MoRuGe (P-6m2), (11-20) surface, 4.2 Å film
functional: GGA-PBEsol
surface energy γ: 2.3 J/m2

Ag4Cu3 (C2/m), (110) surface, 10.9 Å film
functional: HSEsol
remark: doubtful: it includes the strain energy of another functional's geometry
surface energy γ: 1.3 J/m2

Ba₂SrMg (110) (P4/mmm, No. 123), 15.3 Å thin film
functional: HSE
remark: doubtful: it includes the strain energy of another functional's geometry
surface energy γ: 0.4 J/m2

BeZn2Te3 (Imm2), (100) surface, 10.4 Å film
functional: HSE
surface energy γ: 0.3 J/m2

antifluorite Mg2Ge (Fm-3m), (111) surface, 14.7 Å film
functional: r²SCAN
surface energy γ: 0.7 J/m2

YCu₄Zn₂ (101) (I4/mmm, No. 139), 11.6 Å thin film
functional: HISS
remark: doubtful: it includes the strain energy of another functional's geometry
surface energy γ: 1.5 J/m2

Mo2BC (Cmcm), (100) surface, 7.7 Å film
functional: GGA-PBEsol
surface energy γ: 3.5 J/m2

AuAg₂Sn (100) (I4̄m2, No. 119), 4.3 Å thin film
functional: MACE-MPA-0 (machine-learned potential)
surface energy γ: 0.6 J/m2

RhNiZn₂ (110) (Fm3̄m, No. 225), 6.2 Å thin film
functional: BLYP
remark: doubtful: it includes the strain energy of another functional's geometry
surface energy γ: 1.3 J/m2

Ti2Sn (I4/mmm), (001) surface, 18.0 Å film
functional: GGA-PBEsol
surface energy γ: 2.8 J/m2

Ni₆In₂N (111) (Fm3̄m, No. 225), 8.7 Å thin film
functional: SevenNet-0 (machine-learned potential)
surface energy γ: 0.8 J/m2

Hf2AsP (R3m), (11-20) surface, 5.5 Å film
functional: HSE
remark: doubtful: it includes the strain energy of another functional's geometry
surface energy γ: 1.8 J/m2

ZrMo₄ (100) (I4/m, No. 87), 10.7 Å thin film
functional: SG4
remark: doubtful: it includes the strain energy of another functional's geometry
surface energy γ: 2.9 J/m2

Ti₂Ag₅ (110) (I4/mmm, No. 139), 8.2 Å thin film
functional: EAM (force field)
surface energy γ: 1.1 J/m2

HfNi₂Si₂ (100) (P4/nmm, No. 129), 7.4 Å thin film
functional: HSE
remark: doubtful: it includes the strain energy of another functional's geometry
surface energy γ: 2.2 J/m2

BaMg₂Bi₂ (101) (I4/mmm, No. 139), 17.6 Å thin film
functional: revTPSS
remark: doubtful: it includes the strain energy of another functional's geometry
surface energy γ: 0.5 J/m2

BaMgAg (P4/nmm), (100) surface, 9.4 Å film
functional: HSE12s
remark: doubtful: it includes the strain energy of another functional's geometry
surface energy γ: 0.5 J/m2

high-pressure orthorhombic iron tetraphosphide (010), 10.1 Å thin film
functional: PBEsol+U
remark: doubtful: it includes the strain energy of another functional's geometry
surface energy γ: 1.9 J/m2

PdZrAs₂ (100) (P4/nmm, No. 129), 9.7 Å thin film
functional: optB88-vdW
remark: doubtful: it includes the strain energy of another functional's geometry
surface energy γ: 1.3 J/m2

CaRuAsF (100) (P4/nmm, No. 129), 6.0 Å thin film
functional: HSE
remark: doubtful: it includes the strain energy of another functional's geometry
surface energy γ: 1.3 J/m2

SnGe4Se2Te3 (R3m), (11-20) surface, 4.1 Å film
functional: MACE-MPA-0 (machine-learned potential)
surface energy γ: 0.1 J/m2

alpha-quartz SiO2 (P3221), (0001) surface, 9.1 Å film
functional: PBEsol+D3(BJ)
remark: doubtful: it includes the strain energy of another functional's geometry
surface energy γ: 2.5 J/m2
experiment: SiO2 (quartz, P3121): mean surface energy = 0.78 J/m² (powder)

B2 neptunium monotelluride (110), 13.1 Å thin film
functional: PET-OMat-S (machine-learned potential)
surface energy γ: 0.5 J/m2

Li₂BrI (110) (I4̄2d, No. 122), 6.4 Å thin film
functional: r²SCAN
surface energy γ: 0.2 J/m2

LaIr₂Al₂ (100) (P4/nmm, No. 129), 10.7 Å thin film
functional: PET-OMat-S (machine-learned potential)
surface energy γ: 1.4 J/m2

cobalt digermanide (100) (C2/m, No. 12), 7.2 Å thin film
functional: GGA-PBEsol
surface energy γ: 1.3 J/m2

La₃Pd₆Zn₂Al (101̄0) (P3̄m1, No. 164), 14.7 Å thin film
functional: HSE
remark: doubtful: it includes the strain energy of another functional's geometry
surface energy γ: 0.9 J/m2

ScHfTi₂Sb₂ (100) (I4mm, No. 107), 3.9 Å thin film
functional: GGA-PBEsol
surface energy γ: 1.7 J/m2

SrSiAs₂ (110) (I4̄2d, No. 122), 10.1 Å thin film
functional: PET-OMAD-S (machine-learned potential)
surface energy γ: 0.5 J/m2

LaZnSi (110) (I4₁md, No. 109), 4.5 Å thin film
functional: PET-MAD-S 1.6 (machine-learned potential)
surface energy γ: 1.2 J/m2

NbVB (100) (I4/mmm, No. 139), 6.6 Å thin film
functional: r²SCAN+D3(BJ)
surface energy γ: 3.9 J/m2

IrCo5Ni (I4mm), (100) surface, 6.3 Å film
functional: GGA-PBEsol
surface energy γ: 2.8 J/m2